Calculated properties

r2SCAN+rVV10 gives a t-Hf0.5Zr0.5O2 (101) slab in vacuum (P42/nmc, 3 cation layers) (indexed on a 3.6 × 3.6 × 5.2 Å cell, Hf and Zr in alternate planes, in-plane lattice relaxed, with areas as cut, bare) (remark: not checked against measurements) a layer-averaged cation Bader charge (cation layer 1, numbered from the side with the higher vacuum level) of 2.66 e, a layer-averaged cation Bader charge (cation layer 2, numbered from the side with the higher vacuum level) of 2.67 e and a layer-averaged cation Bader charge (cation layer 3, numbered from the side with the higher vacuum level) of 2.66 e.